Computed values

HfZrO4 (Pc), Y on Zr's site next to Y on Zr's site, polar orthorhombic phase, Hf and Zr in alternate (001) planes, charge 0, atom: O with 1 Hf at 1.99 Å and 2 Y at 2.11 to 2.21 Å, 2.1 Å from the defect by r²SCAN ΔSCF (remark: such values missed their lab check) → core-level O 1s binding-energy shift (relative to the same site in the perfect crystal) -0.72 eV, core-level O 1s binding-energy shift (relative to the mean over O's sites in the perfect crystal) -0.94 eV, initial-state part of the O 1s shift (relative to the same site in the perfect crystal) -0.88 eV, final-state (screening) part of the O 1s shift (relative to the same site in the perfect crystal) 0.16 eV
monoclinic HfO2(001)/amorphous SiO2 stack, O atom (bonded to 2 Si at 1.64 to 1.66 Å and 1 Hf at 2.64 Å; 3.7 Å from the defect's centre; 1.1 Å into the amorphous SiO2 from the interface) at an O vacancy with added 2 H (charge 0; 0.3 Å into the amorphous SiO2 from the interface) in a stack by HSE06 ΔSCF (remark: atoms' shifts narrowly missed their lab check; one small model of the interface; atoms move off their sites) → core-level O 1s binding-energy shift (relative to the same atom without the defect) 1.86 eV
clean monoclinic HfO2(001) surface, O atom (bonded to C, and to 2 Hf of the surface) of intact adsorbed CO2, coverage 0.95 per nm² by PBEsol ΔSCF on r²SCAN+rVV10 geometries (remark: not checked against measurements; the surface is metastable, as it has a lower form) → core-level O 1s binding-energy shift (relative to O bonded to C in gaseous CO2) -2.96 eV
fluorinated wurtzite ZnO(10-10) with 11.9 F per nm², O atom (bonded to C, and to Zn of the surface; accepting an H bond from O) of intact adsorbed acetylacetone (enol), coverage 0.75 per nm² by r²SCAN ΔSCF on r²SCAN+rVV10 geometries (remark: not checked against measurements; the surface is metastable, as it has a lower form; at best metastable, as a reacted form is lower; a bond of the surface opens) → core-level O 1s binding-energy shift (relative to O bonded to C in gaseous Hacac) 1.63 eV, initial-state part of the O 1s shift (relative to O bonded to C in gaseous Hacac) 2.74 eV, final-state (screening) part of the O 1s shift (relative to O bonded to C in gaseous Hacac) -1.11 eV
dehydrated amorphous SiO2 surface exposing strained silicon atoms and bearing 1.4 free OH groups per square nanometer, O atom (bonded to C and Si, and to Si of the surface) of intact adsorbed SiPh(OMe)3, coverage 0.69 per nm² by PBEsol ΔSCF on r²SCAN+rVV10 geometries (remark: not checked against measurements; one small patch, and a learned potential made the glass; the surface is metastable, as it has a lower form; at best metastable, as a reacted form is lower) → core-level O 1s binding-energy shift (relative to O bonded to C and Si in gaseous SiPh(OMe)3) 2.08 eV
amorphous In-Ga-Zn oxide (In:Ga:Zn = 2:1:3), O atom (neighbours Ga at 1.85 Å (which has 4 O), Zn at 2.06 Å (4 O), Zn at 2.13 Å (4 O), In at 2.17 Å (6 O); 2.68 Å from the defect) at an O vacancy with one H 2.2 Å away (charge -1; as H on metal; the missing O was bonded to 1 Ga and 2 Zn; the metals nearest to the vacant site are In at 1.6 Å, In at 1.8 Å, Ga at 2.5 Å, Zn at 2.6 Å and Zn at 3.2 Å) by r²SCAN ΔSCF (remark: not checked against measurements; a learned potential made the glass; the structure isn't a minimum in HSE06; metals trap two of the electrons, and in HSE06 such forms are almost never as stable as charge +1; includes a lasting rearrangement of the glass; without the cell's charged background, about 0.2 eV higher per unit of positive charge) → core-level O 1s binding-energy shift (relative to its element's mean in the defect-free film) 0.36 eV
InGaZnO4 in the amorphous state, hydroxyl's O at interstitial H (charge -1; with two electrons trapped on metals) by HSE06 ΔSCF on r²SCAN geometries (remark: a learned potential made the glass; without the cell's charged background, about 0.2 eV higher per unit of positive charge; some sites may ionize in a larger cell; some sites aren't minima in HSE06; most sites include a lasting rearrangement of the glass; most sites are probably less stable than at charge +1) → core-level O 1s binding-energy shift (relative to its element's mean in the defect-free film, mean over 64 sites) 1.08 eV, core-level O 1s binding-energy shift (relative to its element's mean in the defect-free film, lowest of 64 sites) -0.04 eV, core-level O 1s binding-energy shift (relative to its element's mean in the defect-free film, highest of 64 sites) 2.22 eV, core-level O 1s binding-energy shift (relative to its element's mean in the defect-free film, mean over the 5 sites where it's bonded to 2 Ga) 1.44 eV
bare InP(110), O atom (bonded to P of the surface; accepting an H bond from O) of reacted H2O2 (split into O (on P) and H2O (on In)), coverage 0.68 per nm² by HSE06 ΔSCF on r²SCAN+rVV10 geometries (remark: not checked against measurements; other products may be lower) → core-level O 1s binding-energy shift (relative to O bonded to H and O in gaseous H2O2) -6.37 eV